At the RPBE//r2SCAN+rVV10 level, the etch step (*O)3Si(OH) + HF(g) + HF(g) → (*O)2SiF(OH) + *OH + HF(g) (HF breaking the Si-O back bond, with a second HF as the proton's relay) on OH-covered amorphous SiO2 (4.1 nm⁻²) (Si site, starting Si-O bonds (Å): 1.59, 1.61, 1.64, 1.65, cell 1.45 nm²) (remark: not checked against measurements; one patch of a glass that a learned potential made; one site of one small amorphous model; the surface is metastable, as it has a lower form) shows a pre-reaction coadsorption energy of both molecules, negative when bound of -0.76 eV, an overall reaction energy, separated reactants to separated products of 0.32 eV, a reaction energy from the separated reactants to the separated products, at the best site found of -1.25 eV and an energy of reaction from the isolated reactants to the adsorbed products, without desorption of 0.24 eV. According to HSE06-D3(BJ)//r2SCAN+rVV10, the etch step (*N)3SiF + HF(g) + H2O(g) → (*N)2SiF2 + *NH + H2O(g) (HF breaking the Si-N back bond, with H2O as the proton's relay) on amorphous Si3N4 with 4.3 NH2 and 4.3 NH per nm² (at the Si that starts bonded to F at 1.61, N at 1.74, N at 1.74 and N at 1.75 Å, whose 1.74 Å bond breaks, 1.16 nm² cell) (remark: not checked against measurements; one patch of a glass that a learned potential made; one site of one small amorphous model; the surface is metastable, as it has a lower form) has a ΔE_ads of the co-adsorbed reactant pair (negative if favorable) of -1.21 eV. According to r2SCAN+rVV10, the etch step (*Si)2(*SiH)SiH + HF(g) + NH3(g) → (*Si)2(*SiH)SiF + H2(g) + NH3(g) (HF replacing H, with NH3 as the proton's relay) on (2×1)-reconstructed Si(100) carrying one H on every dimer atom (1.18 nm² supercell) (remark: not checked against measurements) has a pre-reaction coadsorption energy of both molecules, negative when bound of -0.94 eV, an overall reaction energy, separated reactants to separated products of -1.02 eV, an energy of reaction from the isolated reactants to the adsorbed products, without desorption of -1.40 eV and an energy change on desorption of both gaseous products of 0.38 eV. According to RPBE//r2SCAN+rVV10, the etch step (*Ge)(*GeH)(*Si)SiH + HF(g) + H2O(g) → (*Ge)(*GeH)(*Si)SiF + H2(g) + H2O(g) (HF replacing H, with H2O as the proton's relay) on Si0.5Ge0.5(100)-(2×1) with its dimer atoms each bearing one H (reactant-state bonds at one Si centre: r(Si–H) = 1.49 Å, r(Si–Si) = 2.36 Å, r(Si–Ge) = 2.40/2.45 Å, cell area = 1.22 nm²) (remark: not checked against measurements; one random arrangement of the alloy) has a pre-reaction coadsorption energy of both molecules, negative when bound of 0.05 eV, an overall reaction energy, separated reactants to separated products of -0.87 eV, an energy of reaction from the isolated reactants to the adsorbed products, without desorption of -0.78 eV and an energy change on desorption of both gaseous products of -0.09 eV.